Computed values

Q: What does r2SCAN, from the elastic constants give for Ba4GeTe2 in I-42d?
A: The polycrystalline P-wave velocity V$_P$ is 3.05 km/s, the shear-wave speed in the polycrystal is 1.76 km/s and the θ$_D$ from the elastic constants C$_{ij}$ is 169 K.

Task: estimate the r2SCAN+rVV10 result for SiH$_2$ in C2/m.
Answer: magnetization M 0.00 μB/atom